Relaxed structures from a DFT study of these cases:
- an O vacancy with added H near the interface of monoclinic HfO2(001) on amorphous SiO2
- an O vacancy near the interface of monoclinic HfO2(001) on amorphous SiO2

They can include metastable forms and reference structures, such as a clean host or a free molecule. Learned potentials proposed many of the starting structures, and made any amorphous part.

A periodic cell (HHf50O177Si39, charge -1), relaxed in r2SCAN:
267
Lattice="11.4649 0 0 0.1224 11.5557 0 0 0 26.6217" pbc="T T T"
O 10.506 1.815 0.12
O 0.51 4.069 0.074
O 2.882 8.632 0.089
O 7.937 8.8 0.096
O 3.455 11.315 0.078
O 1.168 6.724 0.21
O 6.201 4.159 0.306
O 2.791 2.292 0.505
O 9.635 5.32 0.494
O 0.596 9.307 0.51
O 7.468 0.236 0.633
Hf 5.693 11.395 0.695
O 5.452 7.011 0.773
Hf 3.541 6.778 0.989
Hf 10.002 9.012 0.98
Hf 0.795 2.232 1.234
Hf 7.796 4.487 1.262
Hf 9.138 0.776 1.417
Hf 4.762 3.193 1.386
Hf 0.142 5.582 1.592
Hf 2.423 10.097 1.55
Hf 6.833 7.977 1.684
O 1.207 0.31 1.768
O 8.339 2.68 1.814
O 3.64 4.888 1.753
O 5.88 9.724 1.891
O 10.643 7.353 1.998
O 5.499 1.446 2.36
O 10.154 10.684 2.405
O 7.767 6.168 2.471
O 0.937 3.775 2.551
O 3.313 8.363 2.571
O 10.838 1.747 2.747
O 8.63 8.673 2.723
O 6.32 4.02 2.829
O 1.713 6.278 2.806
O 3.886 10.974 2.762
O 3.579 2.861 3.229
O 10.339 5.118 3.224
O 8.168 0.562 3.295
O 1.275 9.744 3.276
O 5.912 7.589 3.506
Hf 0.243 0.011 3.666
Hf 7.177 2.303 3.701
Hf 2.652 4.624 3.706
Hf 9.519 6.983 3.723
Hf 4.866 9.364 3.756
Hf 4.004 1.061 4.031
Hf 1.802 7.94 4.144
Hf 8.697 10.305 4.113
Hf 10.892 3.358 4.167
Hf 6.35 5.696 4.188
O 1.968 0.804 4.396
O 8.885 3.051 4.506
O 4.353 5.404 4.474
O 6.683 10.041 4.46
O 11.255 7.571 4.56
O 5.9 1.329 5.035
O 1.345 3.651 5.098
O 8.258 5.945 5.12
O 10.584 10.563 5.055
O 3.681 8.268 5.161
O 11.184 1.483 5.336
O 4.405 10.747 5.342
O 6.638 3.801 5.389
O 2.099 6.096 5.411
O 8.984 8.406 5.374
O 3.631 2.059 5.901
O 1.397 8.978 5.928
O 8.314 11.312 5.932
O 10.533 4.396 5.958
O 5.996 6.611 6.058
Hf 1.625 1.751 6.297
Hf 6.312 10.983 6.306
Hf 8.515 4.074 6.361
Hf 3.962 6.384 6.388
Hf 10.883 8.64 6.361
Hf 9.94 0.433 6.727
Hf 5.351 2.769 6.722
Hf 0.81 5.078 6.798
Hf 7.742 7.369 6.805
Hf 3.14 9.678 6.759
O 2.159 11.458 7.025
O 9.002 2.251 7.123
O 4.411 4.559 7.133
O 6.767 9.152 7.107
O 11.351 6.872 7.223
O 6.251 1.07 7.659
O 1.697 3.369 7.702
O 10.928 10.298 7.66
O 8.619 5.675 7.768
O 4.055 7.978 7.769
O 0.133 1.315 7.938
O 4.826 10.544 7.927
O 7.061 3.651 7.999
O 2.49 5.938 8.039
O 9.4 8.227 8.04
O 8.876 0.107 8.533
O 4.325 2.466 8.528
O 2.059 9.329 8.516
O 11.195 4.729 8.615
O 6.721 7.067 8.688
Hf 7.961 1.9 8.921
Hf 1.113 11.142 8.909
Hf 3.377 4.242 8.985
Hf 5.733 8.847 8.957
Hf 10.274 6.542 9.08
Hf 4.752 0.632 9.294
Hf 0.196 2.908 9.377
Hf 7.151 5.236 9.448
Hf 9.462 9.868 9.413
Hf 2.548 7.587 9.464
O 2.75 0.308 9.619
O 7.467 9.55 9.765
O 9.669 2.502 9.853
O 5.148 4.928 9.868
O 0.582 7.115 9.9
O 11.345 10.106 10.235
O 6.652 0.874 10.263
O 2.059 3.224 10.282
O 9.012 5.407 10.398
O 4.498 7.779 10.382
O 0.465 1.009 10.526
O 7.376 3.334 10.543
O 5.218 10.28 10.501
O 2.897 5.644 10.645
O 9.73 7.93 10.725
O 4.381 1.707 11.036
O 2.175 8.853 11.11
O 9.054 11.028 11.165
O 11.295 3.91 11.258
Hf 2.349 1.277 11.497
O 6.77 6.176 11.534
Hf 9.262 3.667 11.602
Hf 7.148 10.515 11.624
Hf 4.762 5.962 11.658
Hf 0.151 8.287 11.694
Hf 6.172 2.243 11.8
Hf 3.928 9.505 11.877
Hf 10.703 0.037 12.03
Hf 1.592 4.648 12.029
O 3.155 11.195 12.25
Hf 8.447 7.072 12.448
O 7.627 8.829 12.443
O 5.074 3.934 12.514
O 1.497 6.896 12.554
O 10.945 9.779 12.709
O 9.667 1.77 12.817
O 2.612 2.991 12.795
O 7.267 0.729 12.891
O 0.984 0.873 13.007
O 4.069 7.741 12.982
O 7.619 3.145 13.069
O 9.405 4.953 13.122
O 5.516 10.549 13.097
O 10.503 7.094 13.202
O 3.329 5.453 13.311
Si 4.036 3.175 13.54
O 4.815 1.662 13.572
Si 2.75 6.957 13.58
Si 8.272 1.789 13.674
O 0.534 4.806 13.669
Si 10.649 5.609 13.952
Si 5.013 0.107 14.214
O 1.549 10.059 14.231
Si 0.556 0.03 14.401
O 8.012 6.886 14.411
O 2.305 7.592 14.996
H 9.658 10.294 14.986
O 3.871 11.153 15.028
O 3.872 3.513 15.071
O 8.177 1.76 15.299
O 6.109 0.312 15.375
Si 1.54 8.98 15.427
O 10.503 5.441 15.557
O 1.46 0.627 15.695
O 11.485 8.65 15.841
Si 8.012 7.196 15.98
Si 10.112 9.486 16.103
Si 6.85 1.444 16.236
Si 2.801 11.258 16.226
O 8.948 8.433 16.427
O 5.957 2.797 16.488
Si 4.547 3.63 16.519
O 6.525 7.571 16.467
O 2.329 9.746 16.636
O 4.643 5.222 16.789
O 8.53 6.013 17
Si 10.08 5.56 17.109
O 10.341 10.406 17.423
O 3.377 0.389 17.515
O 3.479 3.034 17.567
O 7.16 0.774 17.676
O 4.349 7.781 17.676
O 11.167 6.589 17.775
Si 5.907 8.276 17.768
O 6.298 9.842 17.759
O 2.353 6.047 17.925
Si 3.958 6.21 17.89
O 10.135 4.278 18.142
Si 3.045 1.714 18.377
Si 7.008 11.024 18.624
Si 0.987 6.359 18.74
O 1.478 1.731 18.758
Si 10.073 10.585 18.996
O 6.447 7.693 19.199
O 4.664 5.734 19.278
O 8.461 10.634 19.25
O 10.723 0.367 19.468
O 1.252 7.665 19.631
O 3.973 1.692 19.687
Si 10.706 4.244 19.685
O 0.612 5.112 19.706
O 5.94 11.313 19.808
Si 0.39 1.419 19.919
O 10.726 9.38 19.875
Si 5.929 6.408 20.028
O 11.042 2.772 20.222
O 7.168 5.394 20.233
O 1.819 10.059 20.447
Si 0.683 8.892 20.481
Si 4.829 0.722 20.64
O 9.653 4.865 20.753
O 1.209 0.915 21.242
Si 8.203 5.008 21.421
O 5.84 1.654 21.481
O 5.361 6.785 21.505
O 3.834 11.461 21.524
Si 2.232 11.153 21.583
O 5.149 4.137 21.999
O 0.495 8.463 22.041
O 7.691 3.586 22.07
Si 6.213 2.957 22.338
O 8.21 6.202 22.55
Si 4.987 5.646 22.588
O 1.773 10.523 23.027
O 3.51 5.787 23.16
Si 0.752 9.288 23.408
O 6.002 5.787 23.841
O 6.066 2.433 23.875
Si 7.385 6.593 23.912
O 10.803 9.81 23.966
O 7.086 8.149 24.224
O 10.115 0.686 24.34
O 11.181 2.982 24.437
O 1.744 4.551 24.414
O 8.29 10.369 24.492
O 3.546 1.425 24.587
Si 3.225 5.126 24.617
O 1.332 8.35 24.59
O 10.779 5.528 24.75
Si 9.811 10.744 24.81
Si 4.837 2.405 24.905
O 4.198 3.875 24.98
Si 0.331 4.333 25.084
Si 11.082 1.596 25.214
O 8.205 6.021 25.186
Si 7.268 9.38 25.286
O 1.132 1.066 25.645
Si 9.71 6.23 25.739
O 5.951 10.186 25.719
O 3.434 6.191 25.75
Si 2.762 1.087 25.971
O 10.154 7.74 25.987
Si 1.382 8.203 26.195
O 5.252 1.813 26.373
O 9.973 10.752 26.427

A periodic cell (HHf50O177Si39, charge -1), relaxed in r2SCAN:
267
Lattice="11.4649 0 0 0.1224 11.5557 0 0 0 26.6217" pbc="T T T"
O 10.495 1.837 0.125
O 0.527 4.082 0.072
O 2.881 8.643 0.118
O 7.937 8.828 0.124
O 3.454 11.323 0.098
O 1.161 6.734 0.212
O 6.176 4.166 0.308
O 2.784 2.298 0.523
O 9.641 5.314 0.526
O 0.59 9.316 0.535
O 7.461 0.253 0.636
Hf 5.686 11.41 0.707
O 5.445 7.014 0.8
Hf 3.533 6.782 1.004
Hf 9.997 9.02 1.003
Hf 0.785 2.235 1.244
Hf 7.774 4.495 1.263
Hf 9.129 0.787 1.429
Hf 4.746 3.197 1.396
Hf 0.134 5.587 1.601
Hf 2.415 10.105 1.575
Hf 6.825 7.991 1.703
O 1.196 0.318 1.787
O 8.323 2.689 1.821
O 3.618 4.886 1.756
O 5.865 9.737 1.903
O 10.635 7.359 2.016
O 5.485 1.448 2.363
O 10.141 10.691 2.421
O 7.756 6.171 2.477
O 0.924 3.779 2.556
O 3.302 8.367 2.589
O 8.622 8.676 2.747
O 10.822 1.75 2.756
O 6.306 4.025 2.83
O 1.704 6.285 2.807
O 3.87 10.976 2.789
O 10.335 5.122 3.24
O 8.153 0.564 3.305
O 3.572 2.865 3.252
O 1.258 9.747 3.293
O 5.911 7.6 3.525
Hf 0.22 0.012 3.684
Hf 7.156 2.305 3.708
Hf 2.634 4.626 3.712
Hf 9.505 6.981 3.743
Hf 4.851 9.364 3.774
Hf 3.984 1.061 4.051
Hf 8.68 10.309 4.135
Hf 10.873 3.358 4.177
Hf 6.337 5.697 4.195
Hf 1.781 7.939 4.154
O 1.947 0.805 4.407
O 8.867 3.043 4.516
O 4.335 5.423 4.46
O 6.669 10.044 4.476
O 11.236 7.565 4.583
O 5.883 1.327 5.046
O 1.326 3.644 5.103
O 8.24 5.942 5.127
O 10.567 10.559 5.079
O 3.659 8.263 5.169
O 11.158 1.475 5.355
O 6.616 3.794 5.387
O 2.074 6.088 5.403
O 8.968 8.405 5.405
O 4.388 10.738 5.365
O 3.61 2.026 5.927
O 1.374 8.967 5.94
O 10.51 4.392 5.965
O 8.295 11.307 5.957
O 5.976 6.596 6.073
Hf 1.602 1.735 6.309
Hf 6.292 10.969 6.33
Hf 8.492 4.061 6.367
Hf 3.94 6.371 6.383
Hf 10.863 8.636 6.388
Hf 5.337 2.752 6.732
Hf 9.918 0.422 6.761
Hf 0.79 5.068 6.798
Hf 7.712 7.371 6.828
Hf 3.115 9.664 6.769
O 2.121 11.438 7.031
O 4.356 4.524 7.091
O 6.735 9.151 7.129
O 8.987 2.241 7.152
O 11.337 6.87 7.254
O 6.23 1.044 7.681
O 1.661 3.353 7.698
O 10.899 10.282 7.696
O 8.589 5.664 7.772
O 4.024 7.962 7.766
O 0.106 1.292 7.962
O 7.035 3.63 7.982
O 2.456 5.917 8.015
O 4.786 10.528 7.962
O 9.375 8.212 8.092
O 2.025 9.315 8.52
O 8.851 0.092 8.581
O 4.331 2.456 8.557
O 11.164 4.713 8.616
O 6.709 7.085 8.697
Hf 7.909 1.884 8.939
Hf 1.102 11.124 8.922
Hf 3.352 4.222 8.966
Hf 5.678 8.846 9
Hf 10.271 6.535 9.107
Hf 4.706 0.603 9.326
Hf 0.154 2.895 9.375
Hf 7.135 5.232 9.419
Hf 2.529 7.55 9.448
Hf 9.412 9.849 9.465
O 2.7 0.369 9.602
O 5.137 4.947 9.757
O 7.406 9.572 9.794
O 9.628 2.455 9.887
O 0.552 7.069 9.966
O 6.611 0.864 10.3
O 2.013 3.213 10.267
O 11.315 10.114 10.293
O 9.014 5.39 10.394
O 4.455 7.759 10.357
O 7.331 3.343 10.536
O 0.448 0.997 10.555
O 2.893 5.609 10.599
O 5.115 10.246 10.587
O 9.731 7.956 10.808
O 4.315 1.649 11.077
O 2.145 8.767 11.062
O 11.241 3.868 11.248
O 9.033 10.925 11.266
Hf 2.3 1.308 11.537
O 6.788 6.177 11.453
Hf 9.205 3.668 11.581
Hf 4.772 5.976 11.579
Hf 7.041 10.494 11.669
Hf 6.099 2.239 11.834
Hf 0.21 8.269 11.793
Hf 1.526 4.657 11.984
Hf 3.772 9.456 12.039
Hf 10.864 11.524 11.973
O 2.823 11.121 12.179
O 5.117 4.02 12.414
Hf 8.428 7.073 12.402
O 1.539 6.743 12.531
O 7.509 8.801 12.469
O 2.588 3.023 12.786
O 7.158 0.668 12.924
O 9.642 1.532 12.931
O 4.213 7.517 12.933
O 11.221 9.865 12.869
O 7.674 3.063 13.042
O 9.364 4.983 13.082
O 5.312 10.643 13.135
O 0.753 1.046 13.159
O 10.532 7.095 13.221
O 3.329 5.313 13.284
Si 3.943 3.593 13.499
O 4.871 1.864 13.557
O 0.468 4.74 13.643
Si 2.776 6.971 13.605
Si 8.22 1.675 13.681
O 2.31 8.836 13.68
Si 10.617 5.587 13.94
Si 4.887 0.317 14.171
O 8.012 6.864 14.364
Si 0.453 1.589 14.704
O 3.419 0.088 14.768
O 3.883 3.593 15.082
H 10.307 10.88 15.11
O 2.383 7.062 15.222
Si 1.826 8.629 15.229
O 8.082 1.624 15.299
O 5.87 0.317 15.461
O 10.442 5.415 15.543
O 0.243 8.746 15.517
O 1.089 0.413 15.722
O 9.054 8.848 15.725
Si 8.148 7.503 15.818
Si 10.425 9.667 15.917
Si 2.642 11.288 16.038
O 2.548 9.679 16.226
Si 6.759 1.399 16.255
O 6.685 7.839 16.404
O 5.972 2.806 16.499
Si 4.571 3.632 16.518
O 4.754 5.199 16.849
O 8.787 6.589 17.027
Si 10.166 5.759 17.089
O 3.195 0.335 17.376
O 3.481 2.991 17.517
O 10.557 10.117 17.47
O 4.458 7.757 17.64
O 7.12 0.782 17.706
O 11.407 6.654 17.655
Si 5.983 8.329 17.755
O 6.233 9.914 17.832
Si 4.074 6.2 17.926
O 2.487 6.009 18.04
O 10.039 4.524 18.172
Si 3.028 1.657 18.287
O 1.483 1.769 18.722
Si 7.038 11.038 18.67
Si 1.095 6.373 18.755
Si 10.152 10.506 18.974
O 8.533 10.594 19.143
O 6.545 7.721 19.17
O 4.782 5.765 19.322
O 10.759 0.34 19.364
O 4.022 1.539 19.536
Si 10.68 4.314 19.673
O 0.606 5.146 19.695
O 1.313 7.682 19.659
Si 0.37 1.439 19.847
O 6.071 11.306 19.947
O 10.75 9.376 19.978
O 10.98 2.784 20.07
Si 6.031 6.473 20.057
O 7.269 5.467 20.282
Si 0.731 8.891 20.527
O 1.844 10.081 20.462
Si 4.851 0.719 20.636
O 9.711 4.865 20.851
O 1.177 0.951 21.191
O 5.776 1.757 21.443
Si 8.251 5.03 21.493
O 5.439 6.866 21.526
O 3.822 11.522 21.536
Si 2.217 11.208 21.579
O 5.162 4.223 21.99
O 7.689 3.61 22.1
O 0.567 8.458 22.083
Si 6.189 3.016 22.337
Si 5.008 5.726 22.593
O 8.254 6.204 22.639
O 1.744 10.594 23.028
O 3.526 5.865 23.156
Si 0.765 9.329 23.431
O 6.028 2.459 23.86
O 6 5.823 23.868
Si 7.391 6.608 23.972
O 10.796 9.82 23.968
O 7.105 8.168 24.258
O 10.121 0.7 24.35
O 11.222 2.986 24.436
O 1.721 4.646 24.388
O 8.29 10.395 24.512
O 3.521 1.437 24.596
Si 3.219 5.178 24.602
O 1.352 8.406 24.618
O 10.735 5.516 24.765
Si 9.814 10.759 24.824
Si 4.807 2.428 24.901
O 4.159 3.897 24.948
Si 0.334 4.355 25.085
Si 11.087 1.61 25.226
O 8.171 6.027 25.27
Si 7.273 9.406 25.311
O 1.125 1.063 25.675
O 5.947 10.201 25.73
O 3.442 6.216 25.757
Si 9.698 6.229 25.776
Si 2.758 1.093 25.99
O 10.143 7.741 26.009
Si 1.382 8.22 26.218
O 5.231 1.832 26.367
O 9.979 10.763 26.44

A periodic cell (HHf50O177Si39, charge -1), relaxed in r2SCAN:
267
Lattice="11.4649 0 0 0.1224 11.5557 0 0 0 26.6217" pbc="T T T"
O 10.491 1.857 0.113
O 0.536 4.099 0.058
O 2.869 8.66 0.085
O 7.935 8.862 0.131
O 3.446 11.335 0.093
O 1.162 6.749 0.199
O 6.14 4.183 0.298
O 2.772 2.309 0.514
O 9.648 5.31 0.55
O 0.58 9.327 0.505
O 7.449 0.269 0.635
Hf 5.673 11.427 0.704
O 5.445 7.035 0.776
Hf 3.533 6.8 0.966
Hf 9.991 9.037 0.992
Hf 0.777 2.25 1.234
Hf 7.746 4.513 1.243
Hf 9.12 0.807 1.417
Hf 4.721 3.212 1.391
Hf 0.133 5.604 1.595
Hf 2.4 10.113 1.556
O 3.601 4.912 1.747
Hf 6.818 8.008 1.697
O 1.186 0.33 1.78
O 8.301 2.707 1.802
O 5.85 9.75 1.896
O 10.631 7.377 2.01
O 5.469 1.463 2.36
O 10.128 10.707 2.41
O 0.912 3.791 2.549
O 7.745 6.184 2.466
O 3.288 8.377 2.569
O 10.812 1.765 2.749
O 8.613 8.688 2.741
O 6.289 4.042 2.819
O 1.685 6.298 2.817
O 3.853 10.988 2.781
O 3.549 2.876 3.24
O 10.341 5.144 3.248
O 8.147 0.583 3.302
O 1.244 9.756 3.279
O 5.891 7.607 3.512
Hf 0.21 0.023 3.673
Hf 7.141 2.32 3.696
Hf 2.618 4.641 3.71
Hf 9.497 6.993 3.732
Hf 4.832 9.376 3.763
Hf 3.969 1.073 4.042
Hf 1.771 7.953 4.147
Hf 8.667 10.322 4.122
Hf 10.861 3.373 4.17
Hf 6.319 5.708 4.185
O 1.933 0.809 4.411
O 8.852 3.074 4.491
O 4.32 5.422 4.468
O 6.652 10.059 4.459
O 11.227 7.581 4.576
O 5.866 1.337 5.033
O 1.314 3.658 5.103
O 8.224 5.951 5.119
O 10.554 10.572 5.067
O 3.647 8.273 5.166
O 11.148 1.489 5.352
O 6.598 3.802 5.379
O 2.064 6.103 5.413
O 8.954 8.408 5.396
O 4.369 10.747 5.359
O 3.593 2.049 5.917
O 1.363 8.985 5.938
O 10.497 4.394 5.97
O 8.283 11.293 5.957
O 5.959 6.601 6.063
Hf 1.588 1.748 6.309
Hf 6.276 10.972 6.317
Hf 8.476 4.071 6.355
Hf 3.926 6.379 6.39
Hf 10.851 8.638 6.375
Hf 9.907 0.429 6.744
Hf 5.319 2.766 6.723
Hf 0.774 5.085 6.799
Hf 7.701 7.364 6.814
Hf 3.102 9.674 6.772
O 2.118 11.454 7.046
O 8.941 2.231 7.096
O 4.351 4.543 7.12
O 6.704 9.136 7.102
O 11.327 6.883 7.248
O 6.208 1.059 7.652
O 1.65 3.366 7.709
O 10.89 10.28 7.686
O 8.577 5.664 7.767
O 4.001 7.97 7.775
O 4.78 10.533 7.948
O 0.095 1.301 7.97
O 7.013 3.644 7.983
O 2.444 5.935 8.041
O 9.352 8.203 8.075
O 4.295 2.456 8.548
O 2.013 9.323 8.543
O 8.856 0.106 8.567
O 11.17 4.745 8.615
O 6.668 7.058 8.69
Hf 7.908 1.899 8.911
Hf 1.075 11.131 8.922
Hf 3.325 4.228 8.981
Hf 5.661 8.824 8.967
Hf 10.24 6.535 9.111
Hf 4.718 0.621 9.303
Hf 0.153 2.929 9.386
Hf 7.118 5.225 9.439
Hf 9.392 9.844 9.423
Hf 2.494 7.561 9.484
O 2.699 0.305 9.637
O 7.389 9.552 9.729
O 9.623 2.539 9.786
O 5.096 4.927 9.83
O 0.529 7.112 9.974
O 6.613 0.858 10.241
O 2.036 3.194 10.298
O 11.284 10.146 10.288
O 8.961 5.459 10.394
O 4.433 7.75 10.402
O 7.327 3.335 10.534
O 5.116 10.236 10.545
O 0.45 1.034 10.599
O 2.832 5.616 10.634
O 9.72 7.961 10.807
O 4.33 1.599 11.079
O 2.115 8.795 11.149
O 11.251 3.937 11.221
O 8.977 10.874 11.204
Hf 2.344 1.221 11.519
O 6.726 6.112 11.524
Hf 9.183 3.614 11.617
Hf 4.729 5.909 11.625
Hf 7.035 10.436 11.638
Hf 6.192 2.187 11.842
Hf 0.152 8.245 11.8
Hf 10.621 0.025 11.907
Hf 1.536 4.586 12.023
Hf 3.849 9.448 11.958
O 2.933 11.111 12.3
Hf 8.424 7.021 12.398
O 7.458 8.721 12.397
O 9.728 1.825 12.523
O 5.055 3.872 12.464
O 1.49 6.819 12.619
O 7.168 0.605 12.822
O 2.545 2.881 12.832
O 11.107 9.852 12.881
O 7.712 2.9 13.04
O 4.032 7.638 13.008
O 9.324 4.972 13.083
O 5.375 10.502 13.137
O 10.519 7.064 13.231
O 0.56 0.491 13.321
O 3.316 5.305 13.255
Si 4.004 3.162 13.518
Si 8.446 1.421 13.615
O 4.825 1.66 13.578
Si 2.762 6.792 13.621
O 0.452 4.725 13.656
H 9.219 0.097 13.859
Si 10.579 5.549 13.958
Si 4.996 0.117 14.24
O 1.716 9.487 14.192
O 8.1 6.909 14.383
Si 0.588 10.793 14.386
O 3.874 3.518 15.047
O 3.771 11.338 15.009
O 2.426 7.17 15.156
O 8.195 1.718 15.254
O 6.114 0.233 15.386
O 9.182 9.01 15.524
O 10.402 5.315 15.559
Si 1.787 8.609 15.579
Si 8.325 7.65 15.784
O 1.341 11.526 15.752
Si 10.599 9.722 15.89
O 0.272 8.518 16.129
Si 6.911 1.392 16.186
Si 2.794 11.063 16.25
O 5.985 2.722 16.422
O 6.876 7.936 16.426
Si 4.6 3.555 16.474
O 2.74 9.457 16.586
O 4.801 5.125 16.784
O 9.057 6.834 17.02
Si 10.268 5.772 17.104
O 10.367 10.429 17.343
O 3.236 0.287 17.543
O 3.512 2.947 17.492
O 0.193 6.434 17.597
O 4.634 7.666 17.624
O 7.208 0.792 17.668
Si 6.114 8.335 17.771
Si 4.248 6.12 17.932
O 6.25 9.932 17.868
O 2.674 5.953 18.168
Si 3.035 1.673 18.342
O 10.013 4.623 18.272
O 1.477 1.804 18.726
Si 7.061 11.086 18.663
Si 1.238 6.288 18.804
Si 10.129 10.575 18.919
O 6.678 7.735 19.191
O 8.525 10.628 19.219
O 5.037 5.661 19.268
O 10.765 0.352 19.425
O 3.991 1.662 19.633
Si 10.719 4.342 19.737
O 1.354 7.643 19.663
O 0.691 5.099 19.76
O 10.802 9.348 19.758
Si 0.378 1.459 19.863
O 6.055 11.401 19.896
O 10.972 2.793 20.087
Si 6.178 6.471 20.062
O 7.428 5.509 20.352
Si 0.734 8.894 20.446
O 1.847 10.086 20.428
Si 4.851 0.768 20.653
O 9.824 4.878 20.984
O 1.206 0.964 21.192
O 5.804 1.748 21.506
O 5.485 6.859 21.492
O 3.836 11.511 21.524
Si 8.348 5.034 21.588
Si 2.229 11.202 21.556
O 5.217 4.229 21.98
O 0.489 8.511 22.014
O 7.74 3.613 22.154
Si 6.232 3.026 22.366
Si 5.036 5.732 22.565
O 8.311 6.194 22.747
O 1.749 10.578 23
O 3.542 5.865 23.108
Si 0.74 9.334 23.386
O 6.047 2.5 23.899
O 5.994 5.841 23.868
Si 7.386 6.608 24.03
O 10.787 9.842 23.957
O 10.112 0.722 24.341
O 7.107 8.173 24.287
O 11.247 2.997 24.422
O 1.694 4.725 24.359
O 8.281 10.415 24.507
O 3.522 1.444 24.589
Si 3.211 5.205 24.562
O 1.319 8.397 24.577
O 10.685 5.505 24.769
Si 9.807 10.78 24.812
Si 4.797 2.449 24.901
O 4.119 3.906 24.926
Si 0.327 4.377 25.073
Si 11.088 1.625 25.214
Si 7.269 9.429 25.316
O 8.121 6.028 25.362
O 1.12 1.067 25.668
O 3.451 6.243 25.717
O 5.939 10.22 25.728
Si 9.676 6.225 25.801
Si 2.753 1.102 25.98
O 10.123 7.739 26.01
Si 1.371 8.231 26.183
O 5.21 1.85 26.37
O 9.972 10.783 26.431
